r²SCAN+rVV10 gives the reaction (O)2Ti(NMe2)2* + H2O → (O)2Ti(NMe2)(OH)* + HNMe2 (co-reactant's ligand exchange; following O-H* + Ti(NMe2)4 → O-Ti(NMe2)3* + HNMe2 and then O-H* + O-Ti(NMe2)3* → (O)2Ti(NMe2)2* + HNMe2; the grafted Ti is bonded to two O of the surface) on OH-terminated anatase TiO2(001) with 4.7 terminal OH groups per nm² (cell cross-section 1.28 nm² parallel to the surface) (remark: the starting fragment isn't quite the equation's) a Ti-O internuclear distance across the new bond in the optimized product structure of 1.80 angstrom and a H-O internuclear distance across the new bond in the optimized product structure of 1.00 angstrom.
r²SCAN+rVV10 gives the reaction Al-O-H* + TiCl4 → Al-O-TiCl3* + HCl (next cycle's ligand exchange; following O-H* + AlMe3 → O-AlMe2* + CH4 and then O-AlMe2* + H2O → O-AlMe(OH)* + CH4 and then O-AlMe(OH)* + H2O → O-Al(OH)2* + CH4; the grafted Al is bonded to one O and one OH of the surface) on α-cristobalite SiO2(101) with 4.9 single silanols per nm² (1.63 nm² cell) (remark: the starting surface has a lower form) a post-reaction bond distance R(Ti-O) of the newly formed bond of 1.72 angstrom.